Relaxed structures from a DFT study of these cases:
- N on C's site with added H near the interface of nitrided SiO2 on the polar faces of 4H-SiC
- N on C's site near the interface of nitrided SiO2 on the polar faces of 4H-SiC

They can include metastable forms and reference structures, such as a clean host or a free molecule. Learned potentials proposed many of the starting structures, and made any amorphous part.

A periodic cell (C82H4N14O62Si122, charge +2), relaxed in r2SCAN:
284
Lattice="11.0972 0 0 -0.4268 11.089 0 -0.4669 -0.38 26.8402" pbc="T T T"
C 7.985 0.7 0.547
C 2.024 2.057 0.716
C 3.285 7.287 0.694
C 0.207 7.947 0.686
C 10.128 2.938 0.798
C 6.341 6.513 0.755
N 5.003 1.375 0.929
C 1.214 5.056 0.868
N 8.373 8.785 0.892
N 5.404 9.565 0.871
N 2.448 10.248 0.947
N 10.542 10.969 0.902
N 7.093 3.605 0.977
N 4.191 4.282 0.978
N 9.249 5.822 1.013
Si 7.103 10.008 1.247
Si 9.727 1.135 1.302
Si 6.68 1.9 1.346
Si 5.026 7.851 1.273
Si 1.992 8.549 1.327
Si 10.045 9.287 1.289
Si 1.575 0.323 1.355
Si 3.755 2.586 1.356
Si 0.762 3.329 1.421
Si 8.776 4.133 1.426
Si 5.84 4.775 1.431
Si 2.943 5.513 1.422
Si 8.048 7.075 1.399
Si 4.137 10.756 1.357
Si -0.159 6.248 1.462
C 9.682 1.131 3.216
C 6.708 1.854 3.245
C 4.991 7.771 3.201
C 1.99 8.495 3.234
C 10.124 9.237 3.214
C 7.127 10.027 3.189
C 1.576 0.376 3.254
C 3.711 2.589 3.262
C 0.744 3.332 3.296
C 8.83 4.086 3.301
C 5.854 4.826 3.305
C 2.881 5.562 3.298
C -0.121 6.286 3.322
C 7.978 7.056 3.283
C 4.14 10.73 3.254
Si 8.836 10.485 3.838
Si 6.275 0.138 3.871
Si 3.286 0.868 3.884
Si 0.298 1.602 3.877
Si 8.405 2.35 3.881
Si 5.425 3.087 3.891
Si 2.452 3.827 3.906
Si 10.545 4.558 3.915
Si 7.555 5.327 3.913
Si 4.582 6.061 3.898
Si 1.59 6.785 3.901
Si 9.688 7.537 3.897
Si 6.697 8.296 3.852
Si 3.707 9.003 3.858
Si 0.72 9.737 3.866
C 6.273 0.136 5.784
C 3.289 0.872 5.789
C 0.299 1.604 5.78
C 8.41 2.348 5.784
C 5.431 3.092 5.79
C 2.447 3.833 5.801
C 10.547 4.566 5.807
C 7.556 5.323 5.804
C 4.579 6.062 5.796
C 1.585 6.788 5.806
C 9.687 7.535 5.798
C 6.691 8.281 5.774
C 3.705 9.001 5.784
C 0.725 9.734 5.779
C 8.835 10.477 5.759
Si 1.582 0.371 6.386
Si 9.687 1.11 6.381
Si 6.705 1.858 6.404
Si 3.728 2.599 6.4
Si 0.736 3.331 6.395
Si 8.829 4.08 6.393
Si 5.851 4.821 6.41
Si 2.877 5.561 6.404
Si -0.131 6.3 6.394
Si 7.974 7.048 6.404
Si 4.992 7.781 6.408
Si 2.001 8.51 6.411
Si 10.115 9.256 6.396
Si 7.125 9.998 6.394
Si 4.139 10.729 6.402
C 1.586 0.365 8.283
C 9.688 1.106 8.272
C 6.705 1.861 8.307
C 3.734 2.604 8.292
C 0.736 3.332 8.291
C 8.825 4.085 8.278
C 5.848 4.821 8.312
C 2.879 5.562 8.301
C -0.137 6.301 8.3
C 7.979 7.045 8.314
C 4.988 7.778 8.316
C 10.117 9.259 8.322
C 7.125 9.996 8.301
C 4.137 10.726 8.315
C 1.991 8.507 8.353
Si -0.116 -0.091 8.916
Si 7.984 0.631 8.925
Si 4.999 1.369 8.931
Si 2.04 2.08 8.878
Si 10.092 2.838 8.858
Si 7.128 3.591 8.927
Si 4.149 4.325 8.94
Si 1.17 5.081 8.87
Si 9.255 5.796 8.914
Si 6.27 6.544 8.936
Si 3.29 7.276 8.95
Si 0.271 8.009 8.905
Si 8.4 8.774 8.926
Si 5.42 9.497 8.937
Si 2.431 10.242 8.945
C 10.088 2.846 10.718
C 1.19 5.082 10.744
C -0.102 -0.055 10.831
C 7.99 0.639 10.835
C 4.998 1.374 10.837
C 2.057 2.067 10.751
C 7.137 3.6 10.834
C 9.268 5.798 10.832
C 6.284 6.548 10.842
C 8.417 8.787 10.832
C 5.418 9.488 10.849
C 4.153 4.334 10.86
C 3.289 7.274 10.883
C 0.315 8.068 10.921
C 2.437 10.243 10.882
Si 0.739 3.308 11.156
Si 9.7 1.167 11.439
Si 6.702 1.878 11.447
Si 8.854 4.052 11.444
Si 7.991 7.055 11.443
Si 1.599 0.41 11.502
Si 3.714 2.606 11.467
Si 5.87 4.825 11.484
Si 2.862 5.536 11.493
Si -0.135 6.097 11.489
Si 5.007 7.756 11.491
Si 2.059 8.53 11.473
Si 10.062 9.389 11.461
Si 7.116 10.012 11.458
Si 4.161 10.743 11.46
H -0.019 7.801 11.949
C 0.736 3.326 12.886
C 9.728 1.175 13.342
C 6.683 1.886 13.318
C 7.991 7.062 13.306
C 7.114 10.01 13.349
C 3.691 2.618 13.38
C 8.902 4.054 13.37
C 5.904 4.836 13.4
C 2.829 5.518 13.429
C -0.12 6.26 13.434
C 4.955 7.725 13.416
N 1.984 8.503 13.353
C 10.127 9.316 13.372
C 4.132 10.711 13.354
C 1.608 0.407 13.494
Si 0.357 1.834 13.913
Si 8.402 2.358 13.947
Si 2.215 3.73 13.905
Si -0.378 4.359 13.934
Si 7.656 5.332 13.94
Si 3.712 8.998 13.927
Si 6.262 0.166 13.968
Si 3.345 0.899 14.025
Si 5.427 3.132 14.012
Si 9.651 7.591 13.973
Si 6.696 8.272 13.986
Si 8.799 10.568 13.964
Si 4.561 5.96 14.077
Si 1.567 6.684 14.111
Si 0.704 9.773 14.082
C 0.742 3.293 15.214
O 7.944 5.465 15.547
H 6.697 8.256 15.466
O 3.43 8.933 15.511
O 3.647 0.966 15.642
O 8.395 2.189 15.58
O 8.56 10.74 15.593
N 6.304 0.41 15.704
O 4.54 5.679 15.706
N 9.493 7.79 15.67
N 5.381 3.11 15.765
N 0.738 9.409 15.783
N 1.63 6.799 15.851
Si 7.927 0.755 16.225
Si 5.064 1.472 16.321
H 0.726 3.265 16.303
Si 2.12 8.432 16.325
Si 8.97 6.333 16.451
O 10.352 5.46 16.683
Si -0.634 8.792 16.703
Si 5.016 4.502 16.761
Si 0.602 6.252 17.194
O 6.134 5.193 17.711
O 0.054 7.704 17.697
O 7.916 0.869 17.795
O 3.918 3.934 17.843
O 8.217 6.804 17.762
O 2.62 8.42 17.823
O 9.791 9.723 17.821
O 4.909 1.524 17.927
Si 6.87 6.368 18.549
O 1.158 5.657 18.603
O 5.943 7.686 18.7
Si 3.995 2.595 18.78
O 0.262 0.68 18.854
O 2.511 1.992 18.964
Si 10.012 10.482 19.241
Si 7.614 0.38 19.306
O 2.05 10.422 19.326
O 6.006 10.351 19.327
Si 2.465 8.862 19.371
Si 1.717 0.747 19.58
Si 5.528 8.848 19.762
O 8.559 10.801 19.789
O 7.443 5.816 19.94
Si 0.684 6.369 20.043
O 3.936 8.789 20.011
O 10.145 6.211 20.105
O 1.423 7.834 20.073
O 7.426 1.733 20.154
O 4.628 2.813 20.233
O -0.367 9.81 20.563
Si 8.81 5.521 20.765
O 8.93 3.895 20.87
O 6.232 8.455 21.15
O 1.444 0.849 21.182
Si 7.924 2.714 21.361
O 1.201 5.652 21.396
Si 5.131 2.619 21.759
Si 0.218 10.668 21.843
O 6.55 3.389 21.912
O 5.44 1.073 22.157
O 8.581 6.149 22.222
O 7.59 10.438 22.165
O 8.659 1.843 22.514
Si 6.608 9.212 22.515
O 10.527 0.048 22.771
O 3.985 3.12 22.762
O 1.263 9.89 22.806
Si 8.973 0.331 23.01
Si 1.301 5.78 23.006
O 5.305 9.806 23.255
O 2.357 6.921 23.445
Si 5.275 0.236 23.536
Si 7.732 6.616 23.497
O 7.345 8.17 23.459
O 1.833 4.371 23.557
O 6.399 5.711 23.664
O -0.095 6.13 23.731
O 3.713 0.225 23.868
Si 3.187 3.662 24.049
Si 2.037 10.351 24.164
O 8.626 0.011 24.576
O 4.595 7.318 24.715
O 6.136 0.866 24.779
O 4.203 4.68 24.791
Si 5.302 5.86 24.831
O 8.636 6.533 24.814
Si 2.997 7.523 24.793
O 2.576 9.056 24.943
O 1.503 0.126 25.13
O 2.651 2.533 25.079
Si 10.128 6.05 25.091
O -0.056 2.155 25.208
O 8.264 2.37 25.353
Si 7.598 0.866 25.507
O 9.986 4.469 25.466
Si 1.422 1.649 25.674
Si 9.732 2.911 25.814
O 2.522 6.697 26.122
O -0.286 7.142 26.121
O 6.141 5.855 26.21
H 0.791 4.683 26.617

A periodic cell (C82H4N14O62Si122), relaxed in r2SCAN:
284
Lattice="11.0972 0 0 -0.4268 11.089 0 -0.4669 -0.38 26.8402" pbc="T T T"
C 7.994 0.713 0.544
C 2.033 2.072 0.718
C 3.292 7.299 0.706
C 0.212 7.964 0.699
C 10.135 2.953 0.8
C 6.347 6.526 0.764
N 5.013 1.391 0.925
C 1.222 5.072 0.867
N 8.383 8.798 0.891
N 5.413 9.577 0.868
N 2.458 10.263 0.946
N 10.551 10.984 0.901
N 7.103 3.622 0.975
N 4.202 4.298 0.977
N 9.259 5.838 1.011
Si 9.736 1.148 1.31
Si 5.035 7.864 1.285
Si 2.001 8.564 1.338
Si 10.053 9.303 1.304
Si 7.112 10.019 1.256
Si 1.585 0.337 1.364
Si 6.689 1.916 1.352
Si 3.766 2.602 1.365
Si 0.771 3.346 1.428
Si 8.785 4.15 1.436
Si 5.85 4.789 1.444
Si 2.952 5.526 1.434
Si 8.057 7.089 1.409
Si 4.148 10.771 1.363
Si -0.15 6.263 1.474
C 9.692 1.148 3.213
C 6.72 1.871 3.243
C 5.004 7.783 3.201
C 2.002 8.51 3.233
C 10.134 9.253 3.215
C 7.139 10.041 3.185
C 4.153 10.747 3.249
C 1.587 0.392 3.252
C 3.722 2.605 3.261
C 0.755 3.348 3.295
C 8.841 4.102 3.303
C 5.865 4.839 3.309
C 2.892 5.574 3.3
C -0.109 6.3 3.323
C 7.99 7.069 3.283
Si 8.846 10.503 3.846
Si 6.289 0.155 3.876
Si 3.298 0.883 3.891
Si 0.309 1.619 3.886
Si 8.417 2.367 3.891
Si 5.436 3.101 3.904
Si 2.463 3.84 3.919
Si 10.557 4.574 3.928
Si 7.567 5.34 3.928
Si 4.593 6.073 3.912
Si 1.602 6.798 3.912
Si 9.7 7.551 3.909
Si 6.709 8.31 3.862
Si 3.723 9.019 3.862
Si 0.732 9.753 3.874
C 6.294 0.154 5.776
C 3.304 0.888 5.784
C 0.311 1.623 5.776
C 8.425 2.367 5.785
C 5.443 3.104 5.793
C 2.459 3.845 5.803
C 10.561 4.583 5.808
C 7.569 5.335 5.809
C 4.591 6.072 5.801
C 1.601 6.802 5.8
C 9.701 7.549 5.794
C 6.707 8.294 5.771
C 3.729 9.017 5.765
C 0.741 9.752 5.769
C 8.847 10.498 5.75
Si 1.594 0.389 6.391
Si 9.702 1.128 6.395
Si 6.722 1.875 6.418
Si 3.739 2.612 6.418
Si 0.746 3.348 6.415
Si 8.847 4.096 6.415
Si 5.864 4.832 6.43
Si 2.886 5.573 6.424
Si -0.114 6.316 6.416
Si 7.991 7.062 6.417
Si 5.006 7.794 6.417
Si 2.027 8.527 6.408
Si 10.128 9.275 6.399
Si 7.142 10.013 6.401
Si 4.161 10.745 6.399
C 1.599 0.389 8.268
C 9.704 1.127 8.277
C 6.728 1.881 8.311
C 3.747 2.616 8.3
C 0.748 3.351 8.297
C 8.847 4.103 8.29
C 5.862 4.827 8.322
C 2.886 5.57 8.308
C -0.114 6.326 8.297
C 7.994 7.056 8.309
C 5.002 7.784 8.312
C 2.032 8.531 8.297
C 10.128 9.283 8.285
C 7.143 10.008 8.294
C 4.168 10.745 8.288
Si -0.102 -0.086 8.92
Si 8.003 0.641 8.933
Si 5.021 1.379 8.934
Si 2.043 2.1 8.9
Si 10.113 2.857 8.89
Si 1.173 5.099 8.913
Si 9.28 5.82 8.937
Si 6.286 6.553 8.944
Si 0.315 8.061 8.917
Si 8.426 8.784 8.929
Si 5.436 9.504 8.935
Si 2.459 10.263 8.912
Si 7.156 3.609 8.958
Si 4.155 4.339 8.966
Si 3.293 7.286 8.96
C 10.107 2.851 10.748
C -0.092 -0.077 10.821
C 8.006 0.637 10.829
C 5.028 1.374 10.829
C 2.052 2.09 10.768
C 1.157 5.105 10.787
C 9.286 5.822 10.839
C 6.286 6.543 10.835
C 0.315 8.081 10.8
C 8.426 8.785 10.824
C 5.43 9.48 10.833
C 2.468 10.268 10.795
C 7.177 3.616 10.866
C 4.15 4.337 10.882
C 3.272 7.271 10.884
Si 0.734 3.342 11.249
Si 9.724 1.15 11.439
Si -0.108 6.347 11.431
Si 7.995 7.055 11.439
Si 2.022 8.568 11.426
Si 7.132 10 11.448
Si 4.172 10.732 11.445
Si 1.621 0.388 11.467
Si 6.733 1.884 11.451
Si 3.731 2.591 11.462
Si 8.922 4.091 11.501
Si 5.875 4.826 11.499
Si 4.993 7.74 11.475
Si 10.126 9.307 11.45
Si 2.819 5.528 11.551
C 0.76 3.216 12.984
H 0.601 7.599 13.083
N 2.052 8.745 13.184
C 9.734 1.156 13.332
C 6.728 1.881 13.321
C -0.027 6.739 13.254
C 7.977 7.062 13.307
C 7.114 9.992 13.336
C 4.181 10.677 13.348
C 1.646 0.332 13.433
C 3.756 2.525 13.361
C 5.898 4.824 13.412
C 4.931 7.684 13.377
C 10.11 9.369 13.367
C 8.987 4.077 13.455
C 2.766 5.386 13.509
Si 6.282 0.151 13.946
Si 0.412 1.649 13.893
Si 8.447 2.366 13.946
Si 2.279 3.538 13.935
Si 9.627 7.672 13.938
Si 3.661 8.949 13.85
Si 8.8 10.566 13.935
Si 3.372 0.821 13.992
Si 5.455 3.107 13.998
Si 7.67 5.332 13.957
Si 6.658 8.252 13.961
Si 0.767 9.706 13.997
Si 4.498 5.934 14.085
Si -0.214 4.069 14.317
Si 1.151 5.906 14.39
C 0.851 2.783 15.325
H 6.651 8.254 15.443
O 3.416 8.695 15.439
O 3.653 0.908 15.624
O 8.41 2.184 15.586
O 7.853 5.481 15.581
O 8.553 10.729 15.575
N 6.313 0.399 15.692
O 4.545 5.68 15.731
N 9.482 7.752 15.668
N 0.774 9.245 15.709
N 5.367 3.088 15.762
N 1.51 6.551 15.976
Si 7.933 0.745 16.198
Si 2.099 8.2 16.23
Si 5.057 1.44 16.292
H 0.908 2.62 16.399
Si 8.891 6.343 16.467
Si -0.599 8.731 16.669
Si 4.999 4.479 16.751
O 10.191 5.393 16.848
Si 0.475 6.157 17.308
O 7.919 0.857 17.777
O 3.892 3.903 17.834
O 6.095 5.15 17.759
O 8.112 6.868 17.756
O -0.032 7.645 17.753
O 2.571 8.271 17.763
O 9.894 9.759 17.757
O 4.894 1.491 17.908
Si 6.801 6.369 18.552
Si 3.965 2.553 18.741
O 1.06 5.577 18.711
O 5.829 7.653 18.723
O 0.156 0.735 18.938
O 2.48 1.945 18.916
O 1.903 10.36 19.144
Si 9.985 10.454 19.212
Si 7.588 0.325 19.256
Si 2.385 8.817 19.262
O 5.94 10.343 19.277
Si 1.672 0.709 19.526
Si 5.433 8.859 19.733
O 8.49 10.648 19.72
O 7.395 5.855 19.96
O 3.839 8.851 19.958
O 7.428 1.661 20.145
Si 0.625 6.369 20.092
O 1.384 7.821 20.075
O 4.57 2.752 20.218
O 10.085 6.244 20.166
O -0.404 9.795 20.559
O 8.883 3.874 20.802
Si 8.757 5.506 20.762
O 6.121 8.499 21.142
O 1.521 0.765 21.152
Si 7.895 2.688 21.316
O 1.153 5.659 21.444
Si 5.094 2.599 21.735
Si 0.213 10.646 21.822
O 6.517 3.37 21.853
O 7.592 10.428 22.149
O 5.418 1.066 22.173
O 8.555 6.041 22.262
O 8.627 1.85 22.499
Si 6.588 9.217 22.495
O 10.523 0.091 22.728
O 3.967 3.134 22.75
O 1.219 9.869 22.832
Si 8.963 0.34 22.987
Si 1.276 5.789 23.042
O 5.329 9.817 23.305
O 7.342 8.142 23.386
Si 7.713 6.589 23.501
O 2.345 6.922 23.463
Si 5.268 0.24 23.558
O 1.812 4.377 23.587
O 6.375 5.696 23.679
O -0.114 6.154 23.763
O 3.701 0.209 23.871
Si 3.175 3.664 24.046
Si 2.014 10.348 24.171
O 8.616 0.02 24.555
O 4.586 7.322 24.713
O 6.128 0.889 24.792
O 4.186 4.681 24.793
Si 5.283 5.861 24.845
O 8.611 6.556 24.827
Si 2.989 7.527 24.807
O 2.562 9.059 24.954
O 1.488 0.133 25.133
O 2.656 2.521 25.067
Si 10.101 6.069 25.117
O -0.049 2.178 25.209
O 8.273 2.373 25.348
Si 7.601 0.874 25.509
O 9.967 4.483 25.466
Si 1.422 1.657 25.684
Si 9.734 2.922 25.823
O 2.523 6.701 26.132
O -0.299 7.162 26.131
O 6.128 5.861 26.216
H 0.8 4.702 26.617

A periodic cell (C82H4N14O62Si122, charge -1, net moment 1 μB), relaxed in r2SCAN:
284
Lattice="11.0972 0 0 -0.4268 11.089 0 -0.4669 -0.38 26.8402" pbc="T T T"
C 7.991 0.715 0.537
C 2.025 2.079 0.717
C 3.288 7.305 0.713
C 0.207 7.971 0.708
C 10.129 2.96 0.799
C 6.344 6.536 0.77
N 5.008 1.399 0.919
C 1.217 5.079 0.866
N 8.377 8.807 0.89
N 5.406 9.583 0.864
N 2.452 10.267 0.943
N 10.546 10.989 0.903
N 7.095 3.628 0.968
N 4.195 4.306 0.977
N 9.256 5.844 1.008
Si 9.727 1.159 1.309
Si 5.029 7.874 1.287
Si 1.996 8.57 1.343
Si 10.049 9.308 1.31
Si 7.103 10.03 1.253
Si 1.58 0.342 1.368
Si 6.689 1.918 1.351
Si 3.76 2.606 1.364
Si 0.762 3.353 1.425
Si 8.778 4.151 1.437
Si 5.847 4.796 1.443
Si 2.944 5.535 1.436
Si 8.056 7.098 1.412
Si 4.144 10.779 1.366
Si -0.153 6.269 1.48
C 9.686 1.151 3.213
C 6.715 1.877 3.241
C 4.999 7.792 3.202
C 1.997 8.518 3.237
C 10.13 9.257 3.217
C 7.136 10.049 3.183
C 1.584 0.399 3.252
C 3.717 2.611 3.258
C 0.75 3.353 3.293
C 8.837 4.108 3.303
C 5.862 4.846 3.306
C 2.886 5.583 3.3
C -0.115 6.306 3.327
C 7.984 7.076 3.283
C 4.15 10.752 3.251
Si 8.848 10.504 3.848
Si 6.286 0.16 3.867
Si 3.295 0.889 3.883
Si 0.305 1.621 3.881
Si 8.414 2.373 3.88
Si 5.433 3.108 3.896
Si 2.461 3.847 3.913
Si 10.552 4.582 3.923
Si 7.564 5.348 3.92
Si 4.591 6.079 3.906
Si 1.597 6.806 3.906
Si 9.694 7.558 3.907
Si 6.709 8.316 3.861
Si 3.717 9.027 3.86
Si 0.726 9.761 3.873
C 6.296 0.156 5.771
C 3.305 0.892 5.78
C 0.312 1.63 5.772
C 8.428 2.37 5.78
C 5.446 3.109 5.787
C 2.46 3.853 5.798
C 10.563 4.588 5.805
C 7.571 5.341 5.804
C 4.592 6.08 5.795
C 1.601 6.808 5.8
C 9.702 7.554 5.797
C 6.709 8.299 5.772
C 3.726 9.021 5.77
C 0.741 9.755 5.772
C 8.852 10.498 5.755
Si 1.592 0.393 6.383
Si 9.705 1.128 6.388
Si 6.724 1.877 6.405
Si 3.741 2.618 6.404
Si 0.748 3.354 6.405
Si 8.848 4.102 6.404
Si 5.864 4.84 6.417
Si 2.888 5.581 6.415
Si -0.113 6.323 6.411
Si 7.993 7.066 6.416
Si 5.008 7.801 6.414
Si 2.022 8.532 6.413
Si 10.132 9.276 6.409
Si 7.145 10.015 6.399
Si 4.162 10.75 6.393
C 1.594 0.393 8.259
C 9.706 1.122 8.273
C 6.726 1.882 8.299
C 3.747 2.624 8.286
C 0.749 3.359 8.292
C 8.845 4.11 8.281
C 5.861 4.838 8.309
C 2.89 5.584 8.3
C -0.114 6.33 8.295
C 7.998 7.06 8.313
C 5.005 7.795 8.312
C 2.023 8.538 8.314
C 10.136 9.277 8.309
C 7.145 10.011 8.297
C 4.168 10.752 8.284
Si -0.099 -0.088 8.928
Si 8.002 0.645 8.928
Si 5.018 1.388 8.923
Si 2.047 2.1 8.879
Si 10.107 2.855 8.866
Si 7.147 3.612 8.93
Si 4.157 4.348 8.947
Si 1.178 5.114 8.898
Si 9.288 5.825 8.94
Si 6.289 6.563 8.939
Si 8.428 8.788 8.937
Si 5.437 9.515 8.934
Si 2.455 10.278 8.909
Si 3.298 7.302 8.958
Si 0.313 8.044 8.955
C 2.057 2.091 10.742
C 10.097 2.849 10.718
C -0.091 -0.086 10.841
C 8.004 0.644 10.827
C 5.02 1.391 10.819
C 7.155 3.617 10.827
C 1.178 5.117 10.767
C 6.292 6.558 10.834
C 8.43 8.789 10.833
C 5.43 9.501 10.837
C 2.458 10.296 10.785
C 4.154 4.35 10.86
C 9.303 5.822 10.851
C 3.278 7.3 10.88
C 0.315 8.044 10.879
Si 0.741 3.343 11.154
Si 9.723 1.153 11.434
Si 6.722 1.89 11.435
Si 8.88 4.08 11.438
Si 8.008 7.058 11.443
Si 2.02 8.6 11.434
Si 7.136 10.01 11.449
Si 4.162 10.756 11.441
Si 1.615 0.415 11.49
Si 3.722 2.609 11.45
Si 5.875 4.835 11.472
Si 2.844 5.557 11.513
Si -0.079 6.297 11.518
Si 4.997 7.763 11.475
Si 10.132 9.286 11.479
C 0.735 3.302 12.88
N 2.071 8.923 13.129
C 9.733 1.159 13.335
C 6.704 1.892 13.307
C 8.005 7.055 13.312
C 7.131 10.004 13.34
C 4.184 10.735 13.346
C 3.713 2.578 13.359
C 8.902 4.047 13.364
C 5.907 4.831 13.386
C 4.942 7.72 13.383
C 10.145 9.286 13.391
C 1.597 0.429 13.517
C 2.845 5.408 13.452
C -0.102 6.223 13.492
Si 6.286 0.17 13.939
Si 0.357 1.815 13.909
Si 8.418 2.353 13.922
Si 2.236 3.655 13.876
Si -0.385 4.341 13.9
Si 7.652 5.327 13.926
Si 3.683 9.026 13.867
Si 3.355 0.873 14
Si 5.433 3.126 13.984
Si 9.695 7.554 13.982
Si 6.687 8.262 13.965
Si 0.768 9.73 14.02
Si 8.831 10.537 13.95
Si 4.554 5.954 14.053
Si 1.532 6.31 14.4
H 2.091 7.621 14.438
C 0.742 3.271 15.201
H 6.683 8.255 15.446
O 3.469 8.811 15.479
O 3.654 0.957 15.63
O 8.408 2.192 15.564
O 7.873 5.434 15.553
O 8.565 10.73 15.585
N 6.32 0.414 15.687
N 5.375 3.107 15.748
O 4.569 5.696 15.704
N 9.5 7.694 15.696
N 0.798 9.146 15.712
N 1.592 6.351 16.135
Si 7.942 0.754 16.187
Si 2.159 8.087 16.178
Si 5.071 1.462 16.285
H 0.735 3.247 16.291
Si 8.899 6.282 16.475
Si 4.988 4.489 16.736
Si -0.551 8.643 16.693
O 10.177 5.319 16.868
Si 0.472 6.037 17.372
O 2.598 8.221 17.737
O 7.933 0.874 17.767
O 3.871 3.903 17.809
O 6.07 5.146 17.766
O 8.105 6.819 17.752
O -0.022 7.546 17.78
O 9.936 9.689 17.765
O 4.919 1.515 17.903
Si 6.788 6.362 18.554
Si 3.955 2.555 18.722
O 5.83 7.659 18.705
O 1.006 5.476 18.802
O 0.148 0.706 18.924
O 2.482 1.91 18.875
O 1.883 10.321 19.098
Si 7.594 0.319 19.235
Si 2.386 8.78 19.22
O 5.934 10.35 19.246
Si 9.99 10.416 19.203
Si 1.674 0.675 19.489
Si 5.427 8.866 19.71
O 8.485 10.614 19.683
O 3.834 8.852 19.938
O 7.369 5.866 19.975
O 7.434 1.645 20.139
Si 0.598 6.36 20.123
O 1.392 7.793 20.06
O 4.535 2.762 20.209
O 10.054 6.275 20.198
O -0.41 9.779 20.566
O 8.865 3.877 20.782
Si 8.734 5.509 20.772
O 1.54 0.74 21.117
O 6.122 8.519 21.119
Si 7.882 2.688 21.302
O 1.119 5.668 21.482
Si 5.071 2.61 21.725
O 6.5 3.375 21.823
Si 0.215 10.647 21.812
O 7.605 10.433 22.134
O 5.402 1.08 22.163
O 8.535 6.008 22.282
O 8.61 1.861 22.494
Si 6.592 9.227 22.475
O 10.527 0.124 22.701
O 3.951 3.153 22.744
O 1.21 9.877 22.836
Si 8.965 0.353 22.979
Si 1.253 5.802 23.074
O 5.333 9.829 23.282
O 7.339 8.141 23.359
Si 5.266 0.248 23.55
Si 7.697 6.588 23.51
O 2.326 6.936 23.476
O 1.796 4.389 23.611
O 6.355 5.702 23.681
O -0.138 6.17 23.784
O 3.7 0.212 23.862
Si 3.164 3.671 24.053
Si 2.009 10.358 24.173
O 8.618 0.024 24.543
O 4.575 7.332 24.706
O 6.134 0.891 24.777
O 4.176 4.687 24.796
O 8.589 6.568 24.839
Si 2.979 7.54 24.817
Si 5.269 5.87 24.853
O 2.561 9.073 24.955
O 1.481 0.144 25.126
O 2.651 2.519 25.061
Si 10.078 6.077 25.138
O -0.056 2.186 25.2
O 8.273 2.373 25.34
Si 7.604 0.873 25.51
O 9.948 4.487 25.462
Si 1.412 1.665 25.69
Si 9.729 2.926 25.828
O 2.514 6.712 26.135
O -0.314 7.173 26.138
O 6.117 5.875 26.216
H 0.795 4.711 26.616
